DFT results

formula & space group & functional & remark & energy of mixing from ZrTiSi4 and ZrTaSi4 in the F222 structure [meV/atom] \\
\hline
Zr2TaTiSi8 & C222 & DFT-LDA & doubtful: it includes the strain energy of another functional's geometry & -5.897 \\